- PtOsO4 (space group Cmmm), (010)-oriented surface, slab thickness = 9.7 Å: RPBE surface energy 0.80 J m-2